Simulation summary

Compound; Symmetry; Theory; Colour parameter L*; Color coordinate a*; CIE 1976 b* coordinate; C*
Y4Ru3Rh; Pmmm; r²SCAN; 72; 1; 9; 9
La2MgAl2; Cmmm; r²SCAN; 80; -1; 2; 2
Y2CoRhAl4; Amm2; r²SCAN; 77; 1; -1; 1
Ca2InBi5; Cmmm; r2SCAN+rVV10; 90; 0.00; 7; 7
Ti4Nb3Sn; P4/mmm; r²SCAN; 79; 2; 5; 5
HfZrSi; Fmmm; r²SCAN; 75; 2; 1; 2
Sc3Ag2Ga; P4/mmm; r²SCAN; 74; 3; 5; 6
Co2N; Cmmm; r²SCAN; 81; 1; 2; 2
CaMgNi; Pnma; r²SCAN; 84; 0.00; 0.00; 0.00
Cu8Au3; C2/m; r²SCAN; 84; 0.00; 9; 9
SrAlSi; I41md; r²SCAN; 67; 3; -2; 4
K2Sc2Bi2Se; I4/mmm; r2SCAN+rVV10; 69; -4; -1; 4
Sc2CoPt; P4/mmm; r²SCAN; 70; 6; -5; 7
Cu5Ga3; Cmmm; r²SCAN; 90; -3; 10; 10
AgZnIn4; P4/mmm; r²SCAN; 94; -1; 3; 3
V2CrMn; P4/mmm; r²SCAN; 77; 1; -4; 4
SrLa4Te5; C2/m; r2SCAN+rVV10; 46; 14; 2; 14
NdOs4As12; Im-3; r²SCAN; 72; 2; -3; 3
VFe6Ge; P4/mmm; r²SCAN; 80; 0.00; 0.00; 0.00
Ba2SnBr; C2/m; r2SCAN+rVV10; 64; 2; -1; 2
BaIn2Sb2; R-3m; r2SCAN+rVV10; 73; 0.00; -3; 3
Sc2Co3Ru; R-3m; r²SCAN; 82; -1; -1; 1
MoFe2Ni; I-4m2; r²SCAN; 81; 0.00; -4; 4
Ir5Zn2GeB2; P4/mbm; r²SCAN; 75; 0.00; 3; 3
Ca2Rh3PdSn4; P-4m2; r²SCAN; 79; 1; 12; 12
LaAu2Si; Cmcm; r²SCAN; 78; -1; -1; 2
ZrRh4Al3; R-3m; r²SCAN; 74; 1; 7; 7
Zn2Ga3Al; P21/m; r²SCAN; 89; 2; -2; 3
V2FeCo; P4/mmm; r²SCAN; 79; -1; -3; 3
CuHfSnS4; Imma; r²SCAN; 62; 6; 2; 7
CoPt; Pmma; r²SCAN; 85; 0.00; 3; 3
ScPd6Si4; P-6m2; r²SCAN; 74; 0.00; -2; 2